First-principles data

## CdSc2Se4 (Fd-3m)
HSE06 results
calculated minimum vertical gap between the valence and conduction bands: 1.37 eV
bandgap calculated with spin–orbit coupling (SOC): 1.22 eV

## Sr₆ScAl(BO₃)₆ (R-3, No. 148)
r2SCAN results
K_0: 99 GPa